| formula | space group | system | theory | remark | result |
|---|---|---|---|---|---|
| hexagonal PtCu$_3$(0001) slab | P6$_3$/mmc, No. 194 | thickness t = 4.2 Å | r2SCAN+SOC | doubtful | density of states within about 0.2 eV of the Fermi level 0.460 states/eV per atom |
| monoclinic Au$_5$Ag$_2$In$_3$(001) slab | C2/c, No. 15 | thickness t = 10.3 Å | HISS | - | density of states within about 0.2 eV of the Fermi level 0.261 states/eV per atom |
| hexagonal Ta$_2$MoN$_3$ | P$\bar{6}$m2, No. 187 | - | BEEF-vdW | - | density of states within about 0.4 eV of the Fermi level 0.366 states/eV per atom |
| monoclinic PbCdSn$_2$S$_4$ | Pm, No. 6 | - | HSE06 hybrid DFT | doubtful: it includes the strain energy of another functional's geometry | formation energy -0.46 eV per atom |
| tetragonal PtPd$_9$Sn$_2$ | P4/mmm, No. 123 | Bi replacing Sn, substitution level 1/4 | r2SCAN meta-GGA | - | substitution energy 1.08 eV |
| beta-NaS | - | - | PBEsol+D3 | - | hole mass (harmonic mean over directions) 0.871 m_e |
| monoclinic BaAg$_{12}$ | C2/m, No. 12 | neutral Ag self-interstitial, 26-atom cell, Ba-rich growth conditions | rev-vdW-DF2 | doubtful: it includes the strain energy of another functional's geometry | formation energy 1.25 eV |
| orthorhombic SrAg$_5$Se$_4$ | Immm, No. 71 | - | r2SCAN meta-GGA | - | volume 24.2 Å³ per atom |
| Hf2PdCu2 | P4/mbm | - | DFT (PBEsol) | - | density of states within about 0.2 eV of the Fermi level 0.771 states/eV per atom |
| B19 MoRh | Pmma | - | vdW-DF3-opt2 | doubtful: it includes the strain energy of another functional's geometry | formation energy -0.22 eV per atom |
| TiNbMnRu | P4mm | (110) surface, 19.3 Å film | DFT-LDA | - | density of states within about 0.2 eV of the Fermi level 0.548 states/eV per atom |
| cubic BaPdIn | P2$_1$3, No. 198 | - | r2SCAN+SOC | - | theoretical band gap 0.00 eV |
| monoclinic ZrNbTe$_4$ | C2/m, No. 12 | sheet, thickness 1 layer | r2SCAN meta-GGA | - | density of states within about 0.2 eV of the Fermi level 0.533 states/eV per atom |
| monoclinic YGaI$_4$ | C2/m, No. 12 | sheet, number of layers: 3 | r2SCAN+rVV10 | - | electron affinity 3.93 eV |
| Ba2NiP | R3m | - | PET-OMat-S (machine-learned potential) | - | elastic constant C11 51.52 GPa; elastic constant C12 9.38 GPa; elastic constant C13 -0.14 GPa; elastic constant C33 -0.02 GPa; elastic constant C44 -0.04 GPa |
| trigonal RbGeVCl$_6$(11$\bar{2}$0) slab | P312, No. 149 | thickness t = 13.0 Å | DFT (PBEsol) | - | ionization energy 5.07 eV |